When scission of surface-bound SiCl2SiCl3 into surface-bound SiCl3 and SiCl2 on the Co/Si termination of CoSi2(110) is calculated with RPBE//rev-vdW-DF2 (remark: not checked against measurements), the reaction energy E_rxn, non-interacting separate adsorbates is -0.37 eV. We ran r2SCAN+rVV10//rev-vdW-DF2 on the reaction AlHF* → AlF* + H* on Al-terminated RuAl(100) (remark: this method puts whole depositions too far uphill) and found that its reaction energy E_rxn, non-interacting separate adsorbates is 0.84 eV. When the reaction CH3* + H* → CH4(g) (recombinative desorption) at the two atoms of one dimer (In-CH3 and P-H) on otherwise pristine InP(001)-2×4 in the mixed-dimer model (lateral cell area of 2.77 nm²) is calculated with ωB97M-V//r2SCAN+rVV10 (remark: not checked against measurements), the ΔE_rxn (separated products) is -0.03 eV, the ΔE_rxn (adsorbed products, before desorption) is -0.17 eV and the desorption energy of the gaseous product is 0.14 eV. When the reaction BH3* → BH2* + H* on Mo(110) precovered with 8.9 Cl per nm² (1.12 nm² cell) is calculated with RPBE//rev-vdW-DF2 (remark: not checked against measurements; the layer rearranges into a higher form than its reference, and a lower one may exist), the reaction energy E_rxn, non-interacting separate adsorbates is -0.14 eV. We ran rev-vdW-DF2//r2SCAN+rVV10 on the etch step *WOCl + *Cl → WOCl2(g) (the W is an adatom, and takes Cl from the terrace) on W(110) with 3.5×10¹⁴ Cl/cm² on its terrace (A = 1.13 nm² per surface cell) (remark: not checked against measurements) and found that its surface reaction energy before product desorption is 1.07 eV and its reaction energy to the adsorbed product in its lowest form found is 0.76 eV. We ran optB88-vdW//r2SCAN+rVV10 on the reaction Ru(tmm)(CO)3 → Ru(tmm)(CO)2* + CO (Ru(tmm)(CO)3 = tricarbonyl(trimethylenemethane)ruthenium) at a full inhibitor layer of butanethiol (bound by BuSH + OH* → C4H9S* + H2O; 2.7 per nm²), less one molecule per cell, on amorphous TiO2 with 4.1 OH per nm² (1.46 nm² cell) (remark: not checked against measurements; one patch of a glass that a learned potential made) and found that its ΔE_rxn (separated reactants → adsorbed products) is 0.58 eV and its reaction energy between isolated reactants and isolated products is 0.76 eV. We ran optB88-vdW//rev-vdW-DF2 on the reaction NiCp2* → Ni(cyclo[CCHCHCHCH])(Cp)* + H* on Ni(111) (remark: this method puts whole depositions too far uphill) and found that its reaction energy E_rxn, non-interacting separate adsorbates is -1.82 eV. We ran HSE06-D3(BJ)//r2SCAN+rVV10 on the reaction OH* + imidazole → N2C3H3* + H2O on a-HfO2 (6.7 OH/nm²) (slab cell with a surface area of 1.19 nm²) (remark: not checked against measurements; one patch of a glass that a learned potential made; other bonds change too) and found that its reaction energy between isolated reactants and isolated products is 0.92 eV and its desorption energy of the gaseous by-product is 1.89 eV.